DFT results

| Crystal | Space group | Case | Functional | Remark | Result |
|---|---|---|---|---|---|
| FeCo4Ni8 | C2/m | - | SevenNet-l3i5 (machine-learned potential) | - | V/N 11 A^3/atom |
| FeCo2Ga4 | I4/mmm | -2.4% biaxial strain in the (001) plane | PET-OMat-S (machine-learned potential) | - | V/N 13 A^3/atom |
| LaZn4Ga2 | Cmmm | at 5 GPa | r2SCAN+SOC | - | V/N 17 A^3/atom |
| CaCuBi | P4/nmm | - | PET-OMat-S (machine-learned potential) | without LO-TO splitting | highest Γ-point phonon frequency 172 1/cm |
| FeIr2Al4 | P4/mmm | - | BLYP | doubtful: it includes the strain energy of another functional's geometry | heat of formation -0.7 eV/atom |
| TiIr | Pm-3m | at 8 GPa | HSE06 | doubtful | Fermi velocity averaged over the Fermi surface 7.196 10⁵ m/s |
| IrCoNi4Al6 | I4mm | - | optB88-vdW | - | heat of formation -0.7 eV/atom |
| ordered BaMnRhAs1.5P0.5 | C2 | - | optPBE-vdW | - | mean density of states in a window of roughly ±0.2 eV centred on E_F 0.589 states/eV per atom |
| BaAl2Sn2O8 | P-3 | - | r2SCAN | - | density ρ 4.096 g/cm^3; mean nearest-neighbour (NN) spacing 1.845 angstrom; cell parameter a 5.602 angstrom; lattice parameter c 8.304 angstrom; average of the 4 shortest interatomic distances from the Sn site 1.946 angstrom |
| Pb4CdS4Te | I4/m | +0.5% uniaxial strain along [100] | HSE06 | - | lattice parameter c 5.980 angstrom; density ρ 7.307 g/cm^3; mean nearest-neighbour (NN) spacing 2.797 angstrom; minimum first-shell distance around Pb 2.769 angstrom; maximum first-shell bond length around lead 3.381 angstrom; average transverse strain -0.113 % |
| Rb2ZrBr5Cl | I4mm | - | r2SCAN | - | V/N 34 A^3/atom |
| Pt5LiAg2 | I4/mmm | +3% biaxial strain in the (001) plane | PBEsol | - | mean density of states in a window of roughly ±0.2 eV centred on E_F 0.655 states/eV per atom; E(ε) − E(0) 17.50 meV per atom; average in-plane stress (σ_xx + σ_yy)/2 (tensile > 0) 6.036 GPa |
| K2SnI6 | P4/mnc | - | PET-OMat-S (machine-learned potential) | - | total-energy difference E − E_Fm-3m -19.93 meV per atom |
| Ti8Cd | I4/mmm | - | PBEsol+DMFT | - | highest long-lived on-site d-electron moment in the paramagnetic (PM) phase 0.246 μB; largest instantaneous d-shell magnetic moment 1.716 μB; QP mass enhancement 1.229 |
| SrAl2SnO6 | R32 | - | HSE06 | - | calculated band gap E_g 2.1 eV |
| C34H22S4 | C2/m | - | rVV10 | doubtful: the cell may not be fully relaxed | hole effective mass (harmonic mean over directions) 1.445 mₑ |
| CoPt7 | Fm-3m | spins alternating (001) planes | TM | - | mean density of states in a window of roughly ±0.4 eV centred on E_F 1.135 states/eV per atom; max. atomic spin moment m_s 2.193 μB |
| Pb4Nb2O9 | P63/m | on the lattice of Ba4Nb2O9 | HSE06 | - | calculated band gap E_g 3.6 eV |
| HfSn2S6 | - | sheet | r2SCAN+rVV10 | - | ionization potential (IP) 7.0 eV |
| InAl4N4As | I-4 | - | PBEsol | - | hole effective mass (harmonic mean over directions) 1.877 mₑ; Hill shear modulus 76.21 GPa; VRH-averaged elastic modulus E 195.4 GPa; single-crystal elastic constant C11 223.8 GPa; single-crystal elastic constant C12 96.34 GPa |
| NdAlH6 | R-3m | - | SevenNet-l3i5 (machine-learned potential) | not the ground state | V/N 9 A^3/atom |
| Ca4ZnCu5Sn2 | Amm2 | - | r2SCAN | - | calculated band gap E_g 0.0 eV |
| CaRu2BSi2 | P4/mmm | - | PBEsol | - | V/N 15 A^3/atom |
| Ta2Ge3 | C2/m | - | N12 | doubtful: it includes the strain energy of another functional's geometry | heat of formation -0.3 eV/atom |